* N vacancy complexed with F near the interface of coherently strained Al<sub>0.25</sub>Ga<sub>0.75</sub>N on GaN(0001), 1.0 Å into the Al0.25Ga0.75N from interface 1, the Ga face, (0001), of GaN against Al0.25Ga0.75N: r²SCAN (remark: one site in one model; not checked against measurements) binding energy (positive if bound) relative to interstitial F 4.5 Å into the Al0.25Ga0.75N (Fermi level at the VBM of GaN) 6.56 eV, binding energy (positive if bound) relative to interstitial F 4.5 Å into the Al0.25Ga0.75N (Fermi level at mid-gap of GaN) 4.20 eV, binding energy (positive if bound) relative to interstitial F 4.5 Å into the Al0.25Ga0.75N (Fermi level at the CBM of GaN) 2.24 eV